compound	system	theory	remark	minimum recoil energy for ejection [eV]	minimum recoil energy for ejection over the removal energy at frozen geometry
rearranged form of amorphous HfO2 with F, then modified (added HF: 5.0 per nm²)	recoil ejection of H from the surface, 1.19 nm² slab at 0 K, H launched along the outward normal from 2.36 Å below the top atom, 1 bond to substrate F	r2SCAN molecular dynamics	not checked against measurements; a learned potential made the glass	6.33	1.02
Mo(110), with half a layer of O in threefold hollows (2×1)	recoil ejection of Mo from the surface, kick along the outward normal to the Mo atom, which has 10 Mo-Mo and 2 Mo-O bonds to the surface and lies 1.12 Å below the highest atom, 1.12 nm² cell at 0 K	r2SCAN molecular dynamics	this method missed its lab check on differences between elements' cohesive energies; it probably has to squeeze past another atom	11.6	1.27
surface obtained by adding 6.3 HF units per nm² to clean Ge(100) with p(2×2) dimer buckling	recoil ejection of GeF2 from the surface, whole GeF2 group kicked along the outward surface normal, 2 Ge–Ge bonds to the surface, group's Ge atom 3.38 Å below the topmost atom, 1.28 nm² cell, 0 K	r2SCAN molecular dynamics	this method missed its lab check on differences between elements' cohesive energies; the threshold for a recoil of one of its atoms alone could be quite different	3.83	1.39
pristine Cu(111) after an uptake of 4.6 Br atoms nm⁻²	recoil ejection of CuBr from the surface, kick along the outward normal to the group CuBr as a whole with ligands that it shared with its neighbours, which has 9 Cu-Cu and 2 Br-Cu bonds to the surface and whose Cu lies 2.02 Å below the highest atom, 0.66 nm² cell at 0 K	r2SCAN molecular dynamics	this method missed its lab check on differences between elements' cohesive energies; the threshold for a recoil of one of its atoms alone could be quite different	4.99	1.03